Calculated properties

At the PBEsol0 level, AlN shows a theoretical Eg of 6.22 eV. Measurements on it find a band gap of 6.3 eV (direct).